RPBE//r²SCAN+rVV10 gives the reaction N-H* + Ta(NtBu)(NEt2)3 → N-Ta(NtBu)(NEt2)2* + HNEt2 (first ligand exchange) on β-Si₃N₄(0001) substrate with reactive-site densities of 6.0 NH₂/nm² and 6.0 NH/nm² (1.50 nm² cell) (remark: not checked against measurements) a binding energy before reaction (negative if bound) of 0.81 eV, a reaction energy ΔE, separated reactants → separated products of 0.58 eV, a reaction energy at the most stable site found, from separated reactants to separated products of 0.59 eV and an energy of the adsorbed products relative to the separated reactants, before desorption of 3.00 eV. RPBE//r²SCAN+rVV10 gives the reaction Hf-O-H* + HfCl4 → Hf-O-HfCl3* + HCl (next cycle's ligand exchange; following O-H* + HfCl4 → O-HfCl3* + HCl and then O-HfCl3* + H2O → O-HfCl2(OH)* + HCl and then O-HfCl2(OH)* + H2O → O-HfCl(OH)2* + HCl and then O-HfCl(OH)2* + H2O → O-Hf(OH)3* + HCl; the grafted Hf is bonded to one O and one OH of the surface) on α-cristobalite SiO2(101) with 4.9 single silanols per nm² (1.63 nm² cell) (remark: not checked against measurements) a binding energy before reaction (negative if bound) of -0.73 eV, a reaction energy ΔE, separated reactants → separated products of 0.00 eV, an energy of the adsorbed products relative to the separated reactants, before desorption of 0.35 eV and a ΔE_des of the gaseous product of -0.35 eV.